Calculations on Mg on a lattice site in Si (charge +1, Td symmetry) with r²SCAN yield a mean distance from Mg to 4 Si neighbours (for the defect's Mg, 64-site cell, one k-point) of 2.604 Å and a net spin moment of 3 μB.